At the DFT-HSE06 level, La on Hf's site next to interstitial H in monoclinic HfO2 (P21/c) (net spin 2 μB at charge +2 and 1 μB at charge +1) (remark: the same atoms are lower as another defect; such energies were too low in their lab check) shows a vertical PL energy, conduction band electron captured by the defect at q = +2 of 4.17 eV.